Computed values

Crystal & Space group & Case & Method & Theoretical lowest direct band-gap energy E$_{dir}$ [eV] \\
\hline
monoclinic Ti$_{2}$ZrPb$_{3}$O$_{9}$ & Pm, No. 6 & -1.5% strain applied along the [010] axis & HSE06 & 3.534 \\